DFT results

Q: What does r2SCAN+rVV10 give for Pca2₁ ZrO2 with Sr on 3.12% and Mo on 3.12% of the cation sites (relaxed lattice parameters and positions (zero stress), one Zr30SrMoO64 SQS, no configurational averaging)?
A: The V per cation is 34.19 Å3 and the average polar distortion amplitude per anion, measured from the fluorite positions is 0.281 Å.

Q: What does r2SCAN with HSE06 band edges give for Si on N's site in GaAl7N8 [Cm] (an ordered alloy, on the 2a site with 3 Al + 1 Ga neighbours at a mean 1.91 Å, in the growth that favours it most, with chemical potentials relative to the elements of -1.24 eV for Si and -1.3 eV for N) (remark: an unsure finite-size correction; not checked against measurements)?
A: The formation energy at the VBM for charge state +5 is 0.91 eV and the formation energy at the VBM for charge state +4 is 2.78 eV.

Q: What does rev-vdW-DF2 give for a 5-atom Ru cluster on graphene (unreacted with the surface) (remark: the same calculation in r2SCAN+rVV10 missed its lab check; the program warned about an electronic state)?
A: The energy of the heaped or upright form less the flat-lying form is -1.55 eV.

Task: estimate the scalar-relativistic r2SCAN result for a single gas-phase pair of neutral N and Na atoms (lowest electronic state found, relative to the separated-atom limit) (remark: not checked against measurements).
Answer: E_int at R = 0.07 Å 10036.0 eV, E_int at R = 0.1 Å 5970.1 eV, E_int at R = 0.125 Å 4187.9 eV, E_int at R = 0.15 Å 3081.7 eV, E_int at R = 0.2 Å 1860.3 eV and E_int at R = 0.25 Å 1229.2 eV

Q: What does r2SCAN+rVV10 give for wurtzite ZnO containing 8.33 at.% calcium relative to total cations ((0001) film, equibiaxial strain -3%, one SQS realization (Zn44Ca4O48), single polarization domain)?
A: The clamped-ion piezoelectric constant e33 is -0.71 C m⁻², the internal-relaxation part of the piezoelectric stress coefficient e33 is 1.73 C m⁻² and the clamped-ion elastic constant C33 is 338 GPa.

Task: estimate the r2SCAN+rVV10//rev-vdW-DF2 result for EtCpH adsorbed on Al-terminated RuAl(100) (EtCpH: 1-ethylcyclopentadiene) (remark: the same calculation in rev-vdW-DF2 missed its lab check).
Answer: energy of adsorption (negative = exothermic) -1.37 eV and ΔE_form (ref. CH4(g) and H2(g)) 6.65 eV

Q: What does r2SCAN-D4//ωB97X-D3(BJ) give for the gas-phase dissociative electron attachment e⁻ + TiCp2Cl2 → TiCp2Cl + Cl⁻ (remark: not checked against measurements)?
A: The 0 K thermochemical threshold energy is -0.25 eV.

Task: estimate the HSE06 on r2SCAN geometries result for a Zn atom (bonded to 4 O at 1.92 to 2.02 Å) in indium zinc oxide (amorphous, 1 In per 5 Zn) (defect-free, melt-quenched sample 1) (remark: such values missed their lab check; a learned potential made the glass).
Answer: ⁶⁷Zn quadrupolar coupling constant C_Q -18.2 MHz